| crystal | symmetry | method | result |
|---|---|---|---|
| CH5N7O3 | C2/c, no. 15 | r2SCAN+rVV10 | hole effective mass at 14° from [10−1] 5.1 m0; m*_h (∥ [101]) 12 m0; m*_h,b 14 m0 |
| Pd3AgZn | C2/m | r²SCAN | Pd 4d PDOS per atom integrated over occupied states 9.5; occupied Pd 4d band center relative to the Fermi level -2.42 eV; Ag 4d PDOS per atom integrated over occupied states 9.8; occupied Ag 4d band center relative to the Fermi level -4.35 eV; Zn 3d PDOS per atom integrated over occupied states 10; occupied Zn 3d band center relative to the Fermi level -7.07 eV |
| YNbSi | I4/mmm | r²SCAN | optical absorption per unit volume of a small spherical particle in water between 400 and 700 nm 15 μm²/μm³; optical absorption per unit volume of a small spherical particle in water between 700 and 1350 nm 6.5 μm²/μm³ |
| Si2(CN2)N2 | Aea2, no. 41 | r²SCAN | Si 3p PDOS per atom integrated over occupied states 1.2; occupied Si 3p band centre relative to the VBM -5.68 eV; C 2p PDOS per atom integrated over occupied states 1.9; occupied C 2p band centre relative to the VBM -4.68 eV; N 2p PDOS per atom integrated over occupied states 4.4; occupied N 2p band centre relative to the VBM -3.75 eV |